Calculated properties

Compound; Symmetry; System; Theory; Remark; Surface energy [J/m2]
HfRhNiZn(100); I4̄m2; 10.1 Å thick film; optB86b-vdW; doubtful: it includes the strain energy of another functional's geometry; 2.2